Calculated properties

Within AM05, MnCuGa (space group P63/mmc, hexagonal) (+2.4% biaxial strain parallel to (11-20)) is found to have a density of states within about 0.2 eV of the Fermi level of 0.689 states/eV per atom, a spin polarisation near the Fermi level of -44.04 % and a largest spin moment on one atom of 3.258 μB.